Computed values

Compound; Space group; System; Functional; Remark; Result
PbICl; Pnma; -; hybrid DFT (HSE06); -; "optical dielectric constant 6.41; refractive index 2.53; optical anisotropy Δn 0.121; reflectance R (hν < Eg) 0.188; electronic polarizability volume 13.9 Å³ per formula unit"
Cs4Cu3F10; No. 5; -; r2SCAN and HSE06; -; maximum polar LO phonon wavenumber 519 cm⁻¹
Sr5CaAl2O8F2; No. 42; free carriers (electrons); r2SCAN+SOC; -; "Seebeck coefficient at 900 K and a carrier concentration of 1e+18 cm⁻³ -546 μV K⁻¹; Seebeck coefficient at 900 K and a carrier concentration of 1e+19 cm⁻³ -351 μV K⁻¹; Seebeck coefficient at 900 K and a carrier concentration of 1e+20 cm⁻³ -178 μV K⁻¹; Seebeck coefficient at 900 K and a carrier concentration of 1e+21 cm⁻³ -91 μV K⁻¹"
K3VO2(SO4)2; No. 4; -; DFT (r2SCAN); signs depend on the cell's orientation; "piezoelectric charge constant (d14) -7.6 pC/N; piezoelectric charge constant (d16) -9.4 pC/N; piezoelectric charge constant (d21) 0.3 pC/N; piezoelectric charge constant (d22) -3.5 pC/N; piezoelectric charge constant (d23) -0.7 pC/N; piezoelectric charge constant (d25) 1.8 pC/N"